When Fm-3m Ag(111) on P-31m SrSb2O6(10-11) is calculated with r2SCAN+rVV10 (remark: this method failed a lab check: work of separation), the work of separation is 0.936 J m⁻².
When Pmn21 TaIrTe4(001) on Fm-3m HfN(100) is calculated with r2SCAN+rVV10, the work of separation is 1.25 J m⁻², the shortest interatomic distance across the interface is 2.88 angstrom and the V_CPD is 2.29 eV.
When Cmcm YBO3(100) on Fm-3m GeTe(100) is calculated with r2SCAN+rVV10 with HSE06 band edges, the valence-band edge of YBO₃ above that of GeTe is -3.76 eV and the conduction-band edge of YBO₃ above that of GeTe is 3.08 eV.
When AlGaAs₂(112) [zincblende (110)] covered by BP(110) is calculated with r2SCAN+rVV10, the work of separation is 1.59 J m⁻², the shortest interatomic distance across the interface is 2.06 angstrom and the interface dipole (ID) is 0.908 eV.
When Pd(100)/tetragonal BaTiO₃(100) is calculated with r2SCAN+rVV10 with HSE06 band edges (remark: this method failed a lab check: a barrier's change between two metals on one substrate), the Schottky barrier Φ_n is 0.489 eV and the Schottky barrier Φ_p is 2.80 eV.
When AlSb(110) covered by VB(010) is calculated with r2SCAN+rVV10, the shortest interatomic distance across the interface is 2.30 angstrom and the interface dipole (ID) is -0.690 eV.
We ran r2SCAN on a (001)-oriented surface of δ′-Ti₂N and found that its surface energy σ is 2.06 J m⁻².
When Pt₂Si(112) covered by ThRh₃(110) is calculated with r2SCAN+rVV10, the work of separation is 4.36 J m⁻², the shortest interatomic distance across the interface is 2.34 angstrom and the V_CPD is -0.975 eV.
We ran r2SCAN+rVV10 with HSE06 band edges on the MgB₉N(0001)/MgAl₂O₄(111) interface and found that its valence-band edge of MgB₉N above that of MgAl₂O₄ is 3.44 eV and its conduction-band edge of MgB₉N above that of MgAl₂O₄ is -1.48 eV.
We ran r2SCAN on Rh₂B in Pnma and found that its computed band gap E_g is 0.00 eV.
When RbLaNb2O7 in P4/mmm is calculated with r2SCAN, the net spin moment is 0.00 μB per atom.
When the Si(100)/CaO(100) interface is calculated with r2SCAN+rVV10 with HSE06 band edges, the valence-band edge of Si above that of CaO is 2.55 eV and the conduction-band edge of Si above that of CaO is -1.64 eV.
When MgGeP2 in I-42d is calculated with an optimally tuned hybrid (PBE-based), the tuned SR EXX fraction is 23.0 % and the spread Ω of the Wannier function used in the optimal tuning is 2.94 Å².
We ran r2SCAN+rVV10 with HSE06 band edges on I4/mmm WSi2(001) on I4/mmm La2O2Te(101), fit 2 (remark: this method failed a lab check: a barrier's change between two metals on one substrate) and found that its Schottky barrier Φ_n is 1.81 eV and its Schottky barrier Φ_p is 0.808 eV.
When BaGe₆/Si(110) is calculated with r2SCAN with HSE06 band edges, the Schottky barrier Φ_n is 0.705 eV and the Schottky barrier Φ_p is 0.414 eV.
When the BeTe(110)/BaO(100) interface is calculated with r2SCAN+rVV10 with HSE06 band edges, the valence-band edge of BeTe above that of BaO is -1.03 eV and the conduction-band edge of BeTe above that of BaO is -1.87 eV.
When Pt(111)/LaVO₄(001) is calculated with r2SCAN+rVV10 with HSE06 band edges (remark: this method failed a lab check: a barrier's change between two metals on one substrate), the Schottky barrier Φ_n is 1.60 eV and the Schottky barrier Φ_p is 3.51 eV.
When Au(110)/GdScO₃(001) is calculated with r2SCAN+rVV10 with HSE06 band edges (remark: this method failed a lab check: a barrier's change between two metals on one substrate; 4f levels left out), the Schottky barrier Φ_n is 4.34 eV and the Schottky barrier Φ_p is 1.94 eV.
We ran r2SCAN+rVV10 on Si(110) covered by CaMg₂Sb₂(0001), fit 3 and found that its work of separation is 1.08 J m⁻², its shortest interatomic distance across the interface is 2.55 angstrom and its interface dipole (ID) is -1.78 eV.
When the KHgF₃(110)/AlInP₂(112) [zincblende (110)] interface is calculated with r2SCAN+rVV10 with HSE06 band edges, the valence-band edge of KHgF₃ above that of AlInP₂ is -0.919 eV and the conduction-band edge of KHgF₃ above that of AlInP₂ is -0.939 eV.
When La₂Ga₆Al in P-3m1 is calculated with r2SCAN, the r2SCAN work of adhesion to Mg(0001) is 1.02 J m⁻², the r²SCAN-calculated excess energy per unit area of the interface with Mg(0001) is 0.44 J m⁻² and the wetting ratio with the magnesium (0001) surface calculated using the r²SCAN meta-GGA is 0.832.
We ran r2SCAN+rVV10 with HSE06 band edges on the ZnSnF₆(01-12)/Ta₃N₅(110) interface and found that its valence-band edge of ZnSnF₆ above that of Ta₃N₅ is -4.26 eV and its conduction-band edge of ZnSnF₆ above that of Ta₃N₅ is -0.171 eV.
We ran r2SCAN+rVV10 on ScAlN₂(010) [wurtzite (10-10)] covered by HfSiS(001) and found that its shortest interatomic distance across the interface is 2.78 angstrom and its interface dipole (ID) is 1.06 eV.
When ZrZn2Sn in P42/mmc is calculated with r2SCAN, the shear elastic modulus is 63 GPa and the E is 156 GPa.